compound & system & theory & remark & result \\
\hline
bixbyite indium sesquioxide & silver incorporated on the indium sublattice, Wyckoff position 24d, coordinated by 6 O at an average distance of 2.19 Å & DD-RSH-CAM & - & ZPL energy for electron capture by the +1 charge state 2.07 eV; E_rel (e⁻ capture at q = +1) 0.98 eV; mean energy of the phonons coupled to electron capture by a center of charge +1 45 meV; lower bound on the Huang–Rhys factor S for electron capture in charge state +1 21.6; classical electron capture barrier ΔEb (initial charge +1) 0.31 eV; Eem (radiative e⁻ capture, initial charge +1) 1.09 eV \\
gaseous SnMe2Cl2 & name: dichlorodimethyltin & ωB97X-D3(BJ) & - & Hirshfeld charge of the tin atom 0.56 e; net charge on each methyl ligand from Hirshfeld population analysis -0.06 e; per-atom Cl Hirshfeld charge -0.22 e \\
free-standing (0001) film of 4 cation layers cut from layered hexagonal (P63/mmc) ZnO & orientation given in the axes of a 3.4 × 3.4 × 4.4 Å cell, both faces clean & HSE06 on r2SCAN+rVV10 geometries & not checked against measurements; the k-mesh can miss a band edge & ionization energy averaged over both surfaces 6.49 eV; electron affinity referenced to the mean vacuum level of the two surfaces 3.52 eV; computed bandgap energy (counting any surface states) 3.0 eV \\
Heusler ScCu2In & - & DFT-r2SCAN & not checked against measurements & In p contribution to the projected density of states at the Fermi level 19 % \\